First-principles data

Cl4Cs2F2Ta (C2/m, no. 12)
functional: r2SCAN+rVV10
field gradient Vzz (Cs): -2.30 ×10²¹ V/m²
field gradient's asymmetry (Cs): 0.24
quadrupole coupling size (Cs): 0.191 MHz
highest NQR line (Cs): 0.041 MHz
field gradient Vzz (Ta): -16.0 ×10²¹ V/m²
field gradient's asymmetry (Ta): 0.05

ordered TiGa1.5Al1.5 (Pmmm, no. 47)
functional: r2SCAN
field gradient Vzz (Ti): -0.82 ×10²¹ V/m²
field gradient's asymmetry (Ti): 0.89
quadrupole coupling size (Ti): 4.92 MHz
highest NQR line (Ti): 0.963 MHz